Computed values

Calculations on a Ge_P center (site 1 of 4) in Cu4SnP10 in No. 160 (1/20 substitution) with MACE-MPA-0 (machine-learned potential) yield a substitutional energy of 0.47 eV.

Experiment gives MgO (Fm-3m) a longitudinal speed of sound of 9.661 km/s (periclase, polycrystal, 298 K, ultrasonic interferometry), a transverse speed of sound of 6.041 km/s (periclase, 298 K, isotropic average from single crystal, ultrasonic interferometry) and a Debye temperature of 946 K (limit as T approaches 0 K). Calculations on MgO (magnesium oxide) with GGA-PBEsol yield a polycrystalline longitudinal sound velocity of 9.496 km/s, a S-wave velocity of the polycrystalline material of 5.994 km/s and an elastic Debye temperature θD of 927.6 K.

Experiment gives bulk CsCl (CsCl type, Pm-3m) a band gap of 8.3 eV (mostly low-temperature values). With HSE06@PBE, we obtain for the (001) surface of rock-salt CsCl in Fm-3m (6.9 Å film) a calculated band gap of 5.88 eV.

Calculations on WAlN2 in No. 156 with WC yield a DOS within ~0.4 eV of EF of 0.553 states/eV per atom.

Calculations on ordered Sn0.5Si0.5O2(100) surface in No. 113 (d_slab = 9.1 Å) with HSE06@PBE yield a calculated lowest direct bandgap of 3.585 eV.

With GGA-PBEsol, we obtain for Hf2NbTi2C5 in No. 44 a DOS within ~0.4 eV of EF of 0.220 states/eV per atom.

Calculations on a neutral Se_i center in Al6Se5S in No. 8 (36-atom simulation cell) with PBE+D3(BJ) yield a largest displacement magnitude among host-lattice atoms of 3.008 Å.

With GGA-PBE, we obtain for Sn2CdSeTe2(010) surface in No. 11 (d_slab = 8.8 Å) an EA of 4.08 eV.

Calculations on NbAsBr in No. 8 with r²SCAN (remark: doubtful: the cells may differ in a second way, such as a distortion that only some of them made, so their differences needn't come from the stated change) yield a DOS within ~0.4 eV of EF of 0.543 states/eV per atom.

Calculations on MgSnAs2(11-20) surface in No. 160 (d_slab = 6.5 Å) with GGA-PBE (remark: doubtful: the gap is so narrow that the bands may be crossed or inverted) yield a calculated lowest direct bandgap of 0.134 eV.

Calculations on perovskite barium zirconium sulfide(100) surface in No. 62 (d_slab = 7.1 Å) with HSE06@PBE yield an IP of 6.66 eV.

Calculations on TiMoN2 in No. 156 with r²SCAN yield a DOS within ~0.4 eV of EF of 0.415 states/eV per atom, a spin polarization near the Fermi level of -8.89 % and a maximum local spin moment of 0.486 μB.

Calculations on a (101)-cut slab of BaMn2P2 (thickness of about 11 Å, with substitution of the outermost P by As) with r²SCAN yield a DOS within ~0.2 eV of EF of 0.501 states/eV per atom, a spin polarization near the Fermi level of -6.36 % and a maximum local spin moment of 3.123 μB.

With LDA, we obtain for spinel CdAl2O4 in Fd-3m a volume of 10.3 Å³/atom.

With r2SCAN+D3(BJ), we obtain for orthorhombic calcium hydride(010) surface (d_slab = 7.1 Å) an IP of 4.58 eV.

With r2SCAN+rVV10, we obtain for an In_Sr center in Sr2NCl (strontium nitride chloride) in No. 166 (1/14 substitution) (remark: doubtful: it includes the strain energy of another functional's geometry) a substitutional energy of 2.09 eV.

Calculations on delafossite PtCoO2(11-20) surface (d_slab = 5.6 Å) with GGA-PBEsol yield a DOS within ~0.2 eV of EF of 0.644 states/eV per atom.

Calculations on CdZn3Se3Te in Pmm2 with Stillinger-Weber (force field) yield a volume of 25.4 Å³/atom.

Calculations on Ir7Pt in No. 65 with LDA yield a DOS within ~0.4 eV of EF of 1.054 states/eV per atom.

Calculations on ordered Zr0.5Ti0.5Si(100) surface in No. 31 (d_slab = 7.5 Å) with GGA-PBE yield a workfunction of 3.71 eV.

With r²SCAN, we obtain for Ta2NbSi6(001) surface in No. 21 (d_slab = 6.6 Å) a workfunction of 4.18 eV.

Calculations on NiCu2(110) surface in No. 225 (d_slab = 5.6 Å) with SevenNet-l3i5 (machine-learned potential) yield a γ_surf of 1.22 J m⁻².

Calculations on a neutral V_Ir center in WIrO6 in No. 123 (32-atom cell, μi = μi(pure element)) with GGA-PBE yield a defect formation enthalpy ΔHf of 9.49 eV.

Calculations on a (0001)-cut slab of Fe3Ni2 (~8 Å thick ({111} of the parent cubic lattice), outermost Fe replaced by W) with GGA-PBE yield a net magnetic moment μ of 0.79 μB/atom.